DFT results

According to DD-PBE0 on HSE06 geometries, interstitial O next to interstitial O in α-quartz SiO2 in P3221 (charge -1, spin 1/2, about C1 symmetry) has a net unpaired spin on all oxygen atoms combined of 1.00 electrons and a net unpaired spin on all silicon atoms combined of 0.00 electrons.